Simulation summary

With r2SCAN+rVV10, we obtain for NbWSSe3 (space group P3m1) (+1% biaxial strain in the (0001) plane) a density of states N(E) averaged over approximately EF ± 0.2 eV of 0.436 states/eV per atom.
Calculations on CoCu (space group Pmm2) with GGA-PBE yield a density of states N(E) averaged over approximately EF ± 0.2 eV of 1.059 states/eV per atom, a spin polarisation in the vicinity of the Fermi level of -68.34 % and a maximum spin magnetic moment on a single atom of 1.598 Bohr magnetons.
Calculations on PtCo₃Si₄ (space group Amm2) (shear strain of +2.25% between the [100] and [001] directions) with GGA-PBEsol yield a density of states N(E) averaged over approximately EF ± 0.2 eV of 0.588 states/eV per atom, a spin polarisation in the vicinity of the Fermi level of -29.45 %, a maximum spin magnetic moment on a single atom of 0.443 Bohr magnetons, a strain energy Es of 2.256 meV/atom and a tangential stress of 2.734 GPa.
Calculations on CaMn₂SbBi (space group P3m1) (uniaxially strained by +0.8% along [11-20]) with DFT-LDA (remark: doubtful) yield a density of states N(E) averaged over approximately EF ± 0.2 eV of 0.499 states/eV per atom.
Calculations on nickeline (NiAs) (space group P63/mmc) (+0.75% uniaxial strain along [11-20]) with DFT-LDA yield a density of states N(E) averaged over approximately EF ± 0.2 eV of 0.573 states/eV per atom, a strain energy Es of 0.245 meV/atom and an axial stress under uniaxial loading (tensile positive) of 0.762 GPa.
Calculations on Cd4SnSe5 (space group I4/mmm) (on the lattice of Pb4SnSe5) with WC yield a density of states N(E) averaged over approximately EF ± 0.2 eV of 0.147 states/eV per atom.
Calculations on Hf₃C₂ (space group P6₃/mmc) with optB88-vdW yield a density of states N(E) averaged over approximately EF ± 0.2 eV of 0.271 states/eV per atom.
Calculations on Ni₃HgC (space group Pm-3m) with LDA (VWN) yield a density of states N(E) averaged over approximately EF ± 0.2 eV of 0.811 states/eV per atom.
Calculations on Hf2CN (space group P4/mmm) (on the lattice of Ti2CN) with GGA-PBE yield a density of states N(E) averaged over approximately EF ± 0.2 eV of 0.195 states/eV per atom, an average Fermi velocity of 9.534 10⁵ m/s, a G_Hill of 299.6 GPa, a Hill Young's modulus EH of 760.3 GPa, an elastic tensor component C11 of 929.9 GPa and an elastic tensor component C12 of 508.0 GPa.
Calculations on ordered Rb₀.₅Li₀.₅Au (space group P4/mmm) (at a pressure of 8 GPa) with GGA-PBE yield a density of states N(E) averaged over approximately EF ± 0.2 eV of 0.236 states/eV per atom.
With DFT-LDA, we obtain for CuSb2Au (space group Cmmm) a density of states N(E) averaged over approximately EF ± 0.2 eV of 0.395 states/eV per atom.
With PBE+D3(BJ), we obtain for CuInO2 (space group P4mm) (on the lattice of CuGaO2) a density of states N(E) averaged over approximately EF ± 0.2 eV of 0.328 states/eV per atom and an average Fermi velocity of 5.262 10⁵ m/s.
Calculations on TaGeSi (space group Fdd2) with r²SCAN yield a density of states N(E) averaged over approximately EF ± 0.2 eV of 0.250 states/eV per atom.
With GGA-PBEsol, we obtain for TlBi (space group Pm-3m) a density of states N(E) averaged over approximately EF ± 0.2 eV of 0.596 states/eV per atom.
Calculations on L21 Rh₂CuSn (+3.6% isotropic strain within the (001) plane) with GGA-PBE yield a density of states N(E) averaged over approximately EF ± 0.2 eV of 0.389 states/eV per atom, an average Fermi velocity of 5.300 10⁵ m/s, a strain energy Es of 20.98 meV/atom and a mean biaxial stress (tension positive) of 6.529 GPa.
With vdW-DF-cx, we obtain for ZrPt₃Si₃Ge (space group Pm) (-2% isotropic strain within the (001) plane) a density of states N(E) averaged over approximately EF ± 0.2 eV of 0.465 states/eV per atom.